Simulation summary

HSE06 gives Zn3MgSeSTe2 (C2) an energy of mixing from MgZn3Se2Te2 and MgZn3S2Te2 in the Pmm2 structure of 0.781 meV/atom.